At the transition-state theory on RPBE level, Ag/Ti(0001) (single adatom, 3% biaxial compression) (remark: not checked against measurements; a barrier under about 0.01 eV isn't resolved; the program warned about an electronic state; the clean slab's structure differs between functionals; the prefactor is assumed, and may be tenfold off; only a scale, as the barrier is under 3 kT) shows a jump rate per path along the easiest diffusion direction at 25 °C of 5.1e+12 s⁻¹, a jump rate per path along the easiest diffusion direction at 100 °C of 6.7e+12 s⁻¹, a jump rate per path along the easiest diffusion direction at 250 °C of 9.8e+12 s⁻¹ and a jump rate per path along the easiest diffusion direction at 400 °C of 1.3e+13 s⁻¹. At the transition-state theory on PBEsol level, Ti/Rh(111) (single adatom, 1.5% biaxial compression) (remark: not checked against measurements) shows a jump rate per path along the easiest diffusion direction at 25 °C of 3.3e+07 s⁻¹, a jump rate per path along the easiest diffusion direction at 100 °C of 3.3e+08 s⁻¹, a jump rate per path along the easiest diffusion direction at 250 °C of 4.5e+09 s⁻¹ and a jump rate per path along the easiest diffusion direction at 400 °C of 1.9e+10 s⁻¹. According to transition-state theory on r2SCAN+rVV10, a single Ag adatom on Cu(110) (remark: this method missed its lab check on barriers) has a jump rate per path along the easiest diffusion direction at 25 °C of 3e+07 s⁻¹, a jump rate per path along the easiest diffusion direction at 100 °C of 2.7e+08 s⁻¹, a jump rate per path along the easiest diffusion direction at 250 °C of 3.3e+09 s⁻¹ and a jump rate per path along the easiest diffusion direction at 400 °C of 1.3e+10 s⁻¹. According to transition-state theory on r2SCAN+rVV10, a single W adatom on Ta(110) with Ir in a quarter of its top layer (remark: not checked against measurements; the added element's arrangement is assumed) has a jump rate per path along the easiest diffusion direction at 25 °C of 1e-20 s⁻¹, a jump rate per path along the easiest diffusion direction at 100 °C of 3.6e-14 s⁻¹, a jump rate per path along the easiest diffusion direction at 250 °C of 1.1e-06 s⁻¹ and a jump rate per path along the easiest diffusion direction at 400 °C of 0.015 s⁻¹. At the transition-state theory on PBEsol with r2SCAN+rVV10's prefactor level, an isolated Si adatom on Mo(211) (remark: the same calculation in r2SCAN+rVV10 missed its lab check on barriers) shows a jump rate per path along the easiest diffusion direction at 25 °C of 950 s⁻¹, a jump rate per path along the easiest diffusion direction at 100 °C of 84000 s⁻¹, a jump rate per path along the easiest diffusion direction at 250 °C of 1.4e+07 s⁻¹ and a jump rate per path along the easiest diffusion direction at 400 °C of 2.4e+08 s⁻¹. According to transition-state theory on r2SCAN+rVV10, an isolated Cl adatom on Zn(0001) (remark: this method missed its lab check on barriers; only a scale, as the barrier is under 3 kT) has a jump rate per path along the easiest diffusion direction at 25 °C of 5.2e+11 s⁻¹, a jump rate per path along the easiest diffusion direction at 100 °C of 7.9e+11 s⁻¹, a jump rate per path along the easiest diffusion direction at 250 °C of 1.3e+12 s⁻¹ and a jump rate per path along the easiest diffusion direction at 400 °C of 1.6e+12 s⁻¹. According to transition-state theory on RPBE with r2SCAN+rVV10's prefactor, an isolated H adatom on Ir(100) (remark: the same calculation in r2SCAN+rVV10 missed its lab check on barriers; only a scale, as the barrier is under 3 kT) has a jump rate per path along the easiest diffusion direction at 250 °C of 2e+12 s⁻¹ and a jump rate per path along the easiest diffusion direction at 400 °C of 3.4e+12 s⁻¹. According to transition-state theory on HSE06//r2SCAN+rVV10 with r2SCAN+rVV10's prefactor, a lone O adatom on bare wurtzite ZnO(10-10) (remark: the same calculation in r2SCAN+rVV10 missed its lab check on barriers; assumes that the spin changes freely along the path; the prefactor is assumed, and may be tenfold off) has a jump rate per path along the easiest diffusion direction at 25 °C of 6.5 s⁻¹, a jump rate per path along the easiest diffusion direction at 100 °C of 2400 s⁻¹, a jump rate per path along the easiest diffusion direction at 250 °C of 2.1e+06 s⁻¹ and a jump rate per path along the easiest diffusion direction at 400 °C of 9.3e+07 s⁻¹. According to transition-state theory on r2SCAN+rVV10, Pt/W(110) (single adatom, 1.5% biaxial compression) (remark: not checked against measurements) has a jump rate per path along the easiest diffusion direction at 25 °C of 3.1 s⁻¹, a jump rate per path along the easiest diffusion direction at 100 °C of 610 s⁻¹, a jump rate per path along the easiest diffusion direction at 250 °C of 260000 s⁻¹ and a jump rate per path along the easiest diffusion direction at 400 °C of 7.2e+06 s⁻¹. According to transition-state theory on HSE06//r2SCAN+rVV10 with r2SCAN+rVV10's prefactor, a single H adatom on monolayer WS2 (remark: the same calculation in r2SCAN+rVV10 missed its lab check on barriers) has a jump rate per path along the easiest diffusion direction at 25 °C of 8.1e+07 s⁻¹, a jump rate per path along the easiest diffusion direction at 100 °C of 9.8e+08 s⁻¹, a jump rate per path along the easiest diffusion direction at 250 °C of 1.8e+10 s⁻¹ and a jump rate per path along the easiest diffusion direction at 400 °C of 9.8e+10 s⁻¹. At the transition-state theory on r2SCAN+rVV10 level, an isolated P adatom on a 1T-SnS2 monolayer (remark: this method missed its lab check on barriers; may depend on the cell and k-mesh) shows a jump rate per path along the easiest diffusion direction at 25 °C of 1.3e+08 s⁻¹, a jump rate per path along the easiest diffusion direction at 100 °C of 1.3e+09 s⁻¹, a jump rate per path along the easiest diffusion direction at 250 °C of 1.7e+10 s⁻¹ and a jump rate per path along the easiest diffusion direction at 400 °C of 7.1e+10 s⁻¹. According to transition-state theory on RPBE with r2SCAN+rVV10's prefactor, an isolated Al adatom on Ag(100) (remark: the same calculation in r2SCAN+rVV10 missed its lab check on barriers) has a jump rate per path along the easiest diffusion direction at 25 °C of 7100 s⁻¹, a jump rate per path along the easiest diffusion direction at 100 °C of 440000 s⁻¹, a jump rate per path along the easiest diffusion direction at 250 °C of 5e+07 s⁻¹ and a jump rate per path along the easiest diffusion direction at 400 °C of 6.8e+08 s⁻¹. According to transition-state theory on r2SCAN+rVV10, a single B adatom on clean NiAl(110) (remark: this method missed its lab check on barriers) has a jump rate per path along the easiest diffusion direction at 25 °C of 2.4e-13 s⁻¹, a jump rate per path along the easiest diffusion direction at 100 °C of 3.6e-08 s⁻¹, a jump rate per path along the easiest diffusion direction at 250 °C of 0.029 s⁻¹ and a jump rate per path along the easiest diffusion direction at 400 °C of 55 s⁻¹. At the transition-state theory on RPBE with PBEsol's prefactor level, a single O adatom on Ru(10-10) (remark: the same calculation in r2SCAN+rVV10 missed its lab check on barriers; the slab's magnetism may be an artefact) shows a jump rate per path along the easiest diffusion direction at 25 °C of 750000 s⁻¹, a jump rate per path along the easiest diffusion direction at 100 °C of 1.9e+07 s⁻¹, a jump rate per path along the easiest diffusion direction at 250 °C of 7.9e+08 s⁻¹ and a jump rate per path along the easiest diffusion direction at 400 °C of 6.2e+09 s⁻¹. According to transition-state theory on r2SCAN+rVV10 with PBEsol's prefactor, an isolated N adatom on Hf(0001) (remark: this method missed its lab check on barriers; the program warned about an electronic state; the slab's magnetism may be an artefact) has a jump rate per path along the easiest diffusion direction at 25 °C of 8.6e-06 s⁻¹, a jump rate per path along the easiest diffusion direction at 100 °C of 0.041 s⁻¹, a jump rate per path along the easiest diffusion direction at 250 °C of 660 s⁻¹ and a jump rate per path along the easiest diffusion direction at 400 °C of 140000 s⁻¹. At the transition-state theory on RPBE with r2SCAN+rVV10's prefactor level, a single B adatom on clean ZrN(100) (remark: the same calculation in r2SCAN+rVV10 missed its lab check on barriers; the program warned about an electronic state) shows a jump rate per path along the easiest diffusion direction at 25 °C of 7.5e-23 s⁻¹, a jump rate per path along the easiest diffusion direction at 100 °C of 8.5e-16 s⁻¹, a jump rate per path along the easiest diffusion direction at 250 °C of 9.6e-08 s⁻¹ and a jump rate per path along the easiest diffusion direction at 400 °C of 0.0029 s⁻¹. At the transition-state theory on HSE06//r2SCAN+rVV10 with r2SCAN+rVV10's prefactor level, an isolated Ti atom adsorbed on 1L-MoS2 at +3% biaxial strain (remark: the same calculation in r2SCAN+rVV10 missed its lab check on barriers; the program warned about an electronic state; may depend on the cell and k-mesh; functionals disagree on its spin) shows a jump rate per path along the easiest diffusion direction at 25 °C of 810000 s⁻¹, a jump rate per path along the easiest diffusion direction at 100 °C of 1.8e+07 s⁻¹, a jump rate per path along the easiest diffusion direction at 250 °C of 6.5e+08 s⁻¹ and a jump rate per path along the easiest diffusion direction at 400 °C of 4.7e+09 s⁻¹. According to transition-state theory on PBEsol with r2SCAN+rVV10's prefactor, a single Zn adatom on clean InP(110) (remark: the same calculation in r2SCAN+rVV10 missed its lab check on barriers; the adatom is metastable, as it's lower once it enters or rearranges the surface) has a jump rate per path along the easiest diffusion direction at 25 °C of 60000 s⁻¹, a jump rate per path along the easiest diffusion direction at 100 °C of 2.1e+06 s⁻¹, a jump rate per path along the easiest diffusion direction at 250 °C of 1.2e+08 s⁻¹ and a jump rate per path along the easiest diffusion direction at 400 °C of 1.2e+09 s⁻¹. At the transition-state theory on r2SCAN+rVV10 level, a single Y atom adsorbed on TiN(111) with a complete O overlayer at the bulk-continuation N sites (remark: this method missed its lab check on barriers; an idealized termination) shows a jump rate per path along the easiest diffusion direction at 25 °C of 0.0078 s⁻¹, a jump rate per path along the easiest diffusion direction at 100 °C of 7.7 s⁻¹, a jump rate per path along the easiest diffusion direction at 250 °C of 20000 s⁻¹ and a jump rate per path along the easiest diffusion direction at 400 °C of 1.5e+06 s⁻¹. At the transition-state theory on HSE06//r2SCAN+rVV10 with r2SCAN+rVV10's prefactor level, Mo/β-Si3N4(0001) (single adatom, clean surface) (remark: the same calculation in r2SCAN+rVV10 missed its lab check on barriers; the surface is metastable, as it has a lower form) shows a jump rate per path along the easiest diffusion direction at 25 °C of 1.2e-32 s⁻¹, a jump rate per path along the easiest diffusion direction at 100 °C of 1.1e-23 s⁻¹, a jump rate per path along the easiest diffusion direction at 250 °C of 1.7e-13 s⁻¹ and a jump rate per path along the easiest diffusion direction at 400 °C of 7.9e-08 s⁻¹. According to transition-state theory on rev-vdW-DF2 with r2SCAN+rVV10's prefactor, an isolated Zr adatom on a 1T-ZrS2 monolayer (remark: the same calculation in r2SCAN+rVV10 missed its lab check on barriers) has a jump rate per path along the easiest diffusion direction at 25 °C of 0.00045 s⁻¹, a jump rate per path along the easiest diffusion direction at 100 °C of 0.73 s⁻¹, a jump rate per path along the easiest diffusion direction at 250 °C of 3300 s⁻¹ and a jump rate per path along the easiest diffusion direction at 400 °C of 350000 s⁻¹. At the transition-state theory on r2SCAN+rVV10 with PBEsol's prefactor level, an isolated Ge adatom on Zr(0001) (remark: this method missed its lab check on barriers; the slab's magnetism may be an artefact; only a scale, as the barrier is under 3 kT) shows a jump rate per path along the easiest diffusion direction at 250 °C of 2.8e+11 s⁻¹ and a jump rate per path along the easiest diffusion direction at 400 °C of 4.8e+11 s⁻¹. According to transition-state theory on HSE06//r2SCAN+rVV10 with r2SCAN+rVV10's prefactor, a single Os adatom on clean AlN(10-10) (remark: the same calculation in r2SCAN+rVV10 missed its lab check on barriers; assumes that the spin changes freely along the path; functionals disagree on its spin; the prefactor is assumed, and may be tenfold off) has a jump rate per path along the easiest diffusion direction at 25 °C of 3.4e+06 s⁻¹, a jump rate per path along the easiest diffusion direction at 100 °C of 6.3e+07 s⁻¹, a jump rate per path along the easiest diffusion direction at 250 °C of 1.8e+09 s⁻¹ and a jump rate per path along the easiest diffusion direction at 400 °C of 1.1e+10 s⁻¹.